First-principles data

monoclinic intermetallic Pt3Ag2 (Cm) by r2SCAN meta-GGA => ΔEf -0.02 eV/atom
orthorhombic intermetallic Co7Ir3 (Amm2) by r2SCAN meta-GGA => incompressibility 215 GPa
monoclinic intermetallic Ba2RhSn2 (C2/m) by r2SCAN meta-GGA => 400–700 nm absorption cross section per volume of a sphere in water in the small-particle limit 22 μm²/μm³, 700–1350 nm absorption cross section per volume of a sphere in water in the small-particle limit 7.7 μm²/μm³
tetragonal CaSeO4 (I41/amd) by r2SCAN meta-GGA => band gap pressure coefficient 43.9 meV/GPa, computed volume deformation potential of the band gap aV -3.26 eV, computed derivative of the smallest direct gap with respect to ln V -3.26 eV, bulk modulus of elasticity 74.2 GPa
YbNiGe2 (Immm) by r2SCAN meta-GGA => ytterbium 5d occupation number per atom 2.1, DOS-weighted average of E − EF over occupied Yb 5d states -4.11 eV, ytterbium 4f occupation number per atom 13.7, DOS-weighted average of E − EF over occupied Yb 4f states -0.31 eV, nickel 3d occupation number per atom 8.9, DOS-weighted average of E − EF over occupied Ni 3d states -2.22 eV
orthorhombic intermetallic V4Mo3Ru (Pmmm) by r2SCAN meta-GGA => volume per atom 14.0 Å³/atom
tetragonal intermetallic ZrPd5Sn (P4/mmm) by r2SCAN meta-GGA => incompressibility 154 GPa
trigonal AcCuSbH (P3m1) by r2SCAN meta-GGA => electric field gradient Vzz at Sb -7.91 ×10²¹ V/m², EFG asymmetry (Sb) 0.00, absolute value of the nuclear quadrupole coupling constant of antimony 104 MHz, highest Sb NQR frequency 31.2 MHz, electric field gradient Vzz at H 0.26 ×10²¹ V/m², EFG asymmetry (H) 0.00
tetragonal V2CoNiIr2Al2 (P-4m2) by r2SCAN meta-GGA => magnetic moment at the V site 0.84 Bohr magnetons, magnetic moment at the Co site 1.62 Bohr magnetons, magnetic moment at the Ni site 0.71 Bohr magnetons
monoclinic intermetallic Ti3Pd7 (C2/m) by r2SCAN meta-GGA => ħω_p 2.07 eV, root-mean-square Fermi velocity 2.00 ×10⁵ m/s, ρ0 × λ 29.5 ×10⁻¹⁶ Ω m², smallest principal plasma frequency 1.72 eV, maximum Drude plasma frequency 2.43 eV, ρ0λ along the best axis 23.5 ×10⁻¹⁶ Ω m²
tetragonal CaCu4As2 (calcium copper arsenide) (P42/mnm) by r2SCAN meta-GGA => resistivity–mean free path product along the worst axis 44.9 ×10⁻¹⁶ Ω m²
Nb4Ru5Ir (P-1) by r2SCAN meta-GGA => imaginary dielectric function ε2 (interband only) at 0.5 eV 70, imaginary dielectric function ε2 (interband only) at 0.75 eV 56, imaginary dielectric function ε2 (interband only) at 1 eV 43, imaginary dielectric function ε2 (interband only) at 1.25 eV 42, imaginary dielectric function ε2 (interband only) at 1.5 eV 41, imaginary dielectric function ε2 (interband only) at 2 eV 39
orthorhombic intermetallic CrRh2Ir (Ama2) by r2SCAN meta-GGA => size of the spin moment per chromium atom with spin-orbit interaction included 2.41 Bohr magnetons
monoclinic Rb3NdTb2S6 (rubidium neodymium terbium sulfide) (C2/m) by r2SCAN+rVV10 => ΔEf -2.16 eV/atom
BaSr2MnSe4 (Cmcm) by r2SCAN+rVV10 shifted to the HSE06 gap => RI at 589 nm (along a) 2.38, index of refraction along b at a wavelength of 589 nm 2.36, refractive index nc at 589 nm 2.35
triclinic CaAg(SO4)2 (P-1) by r2SCAN meta-GGA => volume per atom 13.2 Å³/atom